Compound & Symmetry & Functional & Remark & ω_max(Γ) [1/cm] \\
\hline
Rb2KInI4 & P2/m & DFT (r2SCAN) & without LO-TO splitting & 109 \\
Rh3In & Pm-3m & DFT (PBEsol) & without LO-TO splitting & 224 \\